Simulation summary

tetragonal Sc5Ag4Al in P4/mmm | DFT (PBEsol) | K_0: 90 GPa
hexagonal ZrNi2Zn3 in P6/mmm | DFT (PBEsol) | formation energy: -0.36 eV/atom
Mn3Ir4Ga in Pmmm | r2SCAN meta-GGA | N(E) within ~0.2 eV of E_F: 0.733 states/eV per atom | spin polarization ratio near the Fermi energy: 21.77 % | max. atomic spin moment m_s: 3.442 Bohr magnetons
orthorhombic indium(I) selenide in Fmm2, at 1.5 GPa | HSE06 hybrid DFT | calculated electronic band gap: 0.00 eV
americium oxybromide, ultrathin sheet, under an in-plane biaxial strain of +2.25% | LDA+U+SOC | max. atomic spin moment m_s: 5.696 Bohr magnetons | maximum absolute local orbital moment: 1.704 Bohr magnetons
CaCoNiSiGe in P4mm | vdW-DF2 | formation energy: -0.48 eV/atom
CdHgSTe in P3m1 | PET-MAD-S 1.6 (machine-learned potential) | K_0: 46 GPa
A15 Mo3Al in Pm-3n, uniaxial strain ε = -1% along [111] | DFT (PBEsol) | calculated electronic band gap: 0.00 eV [expt.: unstrained Mo3Al (A15, Pm-3n): band gap = 0 eV (a metal, no gap)]
TlSeS in P21/c | PET-MAD-S 1.6 (machine-learned potential) | K_0: 26 GPa
cubic Ti2MoNi in Fm-3m | HSE06 hybrid DFT | calculated electronic band gap: 0.00 eV
orthorhombic CoFeBi2O8 in Cmmm | DFT (PBEsol) | magnetic moment: 0.35 μ_B/atom
tetragonal Be2HgZn2Te5 in I-4m2 | r2SCAN meta-GGA | direction-averaged hole mass m_h (harmonic mean): 0.273 m_e
rhombohedral Cu4Sn in R-3m | PET-OMat-S (machine-learned potential) | formation energy: 0.27 eV/atom
Mo2O3 in R-3c, +1% uniaxial strain along [11-20] | PBEsol+DMFT | largest local d moment surviving at long times in the paramagnet: 0.000 Bohr magnetons | maximum instantaneous local moment of a d shell: 1.630 Bohr magnetons | mass enhancement factor: 1.145
orthorhombic Ni3Rh3Al2 in Pmmm | DFT (PBEsol) | cell volume per atom: 12.2 Å³/atom
tetragonal Ti4ZnRh in P4/nmm | DFT (PBEsol) | N(E) within ~0.4 eV of E_F: 0.734 states/eV per atom